K2HfH6 (P-62m) by r²SCAN shifted to the HSE06 gap → long-wavelength refractive index 1.88, clamped-ion dielectric permittivity ε(∞) 3.52, n(589 nm) 1.93, long-wavelength Δn 0.081, refractive-index anisotropy at 589 nm 0.092, Abbe value 24
SmMoO4Cl (C2/m) by r²SCAN shifted to the HSE06 gap → long-wavelength refractive index 1.94, clamped-ion dielectric permittivity ε(∞) 3.75, n(589 nm) 1.98, long-wavelength Δn 0.122, refractive-index anisotropy at 589 nm 0.134, Abbe value 29
C14H14N4O6 (P-1) by r²SCAN+rVV10 shifted to the HSE06 gap → long-wavelength refractive index 1.78, clamped-ion dielectric permittivity ε(∞) 3.18, n(589 nm) 1.83, long-wavelength Δn 0.397, refractive-index anisotropy at 589 nm 0.446, Abbe value 19
Bi3ScTi3O12 (Pc) by r²SCAN shifted to the HSE06 gap with spin–orbit coupling → long-wavelength refractive index 2.35, clamped-ion dielectric permittivity ε(∞) 5.54, n(589 nm) 2.44, long-wavelength Δn 0.059, refractive-index anisotropy at 589 nm 0.068, Abbe value 21
C12H15BrN2O2 (P2_1/m) by r²SCAN+rVV10 shifted to the HSE06 gap → long-wavelength refractive index 1.75, clamped-ion dielectric permittivity ε(∞) 3.07, n(589 nm) 1.79, long-wavelength Δn 0.271, refractive-index anisotropy at 589 nm 0.309, Abbe value 30
C13H15FN2O3 (P-1) by r²SCAN+rVV10 shifted to the HSE06 gap → long-wavelength refractive index 1.72, clamped-ion dielectric permittivity ε(∞) 2.96, n(589 nm) 1.77, long-wavelength Δn 0.241, refractive-index anisotropy at 589 nm 0.294, Abbe value 20
FeCr2Ti3(PO4)6 (P1) by r²SCAN+U shifted to the HSE06 gap → long-wavelength refractive index 1.97, clamped-ion dielectric permittivity ε(∞) 3.87, n(589 nm) 1.88, long-wavelength Δn 0.181, refractive-index anisotropy at 589 nm 0.066, direct absorption onset at α = 1 μm⁻¹ 1.04 eV
BeGa2I4 (Cm) by r²SCAN+rVV10 shifted to the HSE06 gap → long-wavelength refractive index 2.39, clamped-ion dielectric permittivity ε(∞) 5.70, n(589 nm) 2.57, long-wavelength Δn 0.124, refractive-index anisotropy at 589 nm 0.169, Abbe value 9.3
C15H24CrN3 (R3) by r²SCAN+rVV10 shifted to the HSE06 gap → long-wavelength refractive index 1.70, clamped-ion dielectric permittivity ε(∞) 2.88, n(589 nm) 1.73, long-wavelength Δn 0.035, refractive-index anisotropy at 589 nm 0.039, Abbe value 35
Li2Cd3Br8 (C2/m) by r²SCAN+rVV10 shifted to the HSE06 gap → long-wavelength refractive index 1.91, clamped-ion dielectric permittivity ε(∞) 3.66, n(589 nm) 1.96, long-wavelength Δn 0.013, refractive-index anisotropy at 589 nm 0.013, Abbe value 27
Cs2TlTcCl6 (Fm-3m) by r²SCAN+rVV10 shifted to the HSE06 gap → long-wavelength refractive index 1.90, clamped-ion dielectric permittivity ε(∞) 3.61, n(589 nm) 1.94, direct absorption onset at α = 1 μm⁻¹ 2.04 eV, computed absorption onset relative to the band gap 0.00 eV, direct absorption onset at α = 10 μm⁻¹ 4.71 eV
β-LaSc3(BO3)4 (R32) by r²SCAN shifted to the HSE06 gap → long-wavelength refractive index 1.79, clamped-ion dielectric permittivity ε(∞) 3.21, n(589 nm) 1.81, long-wavelength Δn 0.060, refractive-index anisotropy at 589 nm 0.063, Abbe value 55 [experimental value: LaSc3(BO3)4 (phase not stated): refractive index 1.8272 (single crystal, at 1000 nm, along y)]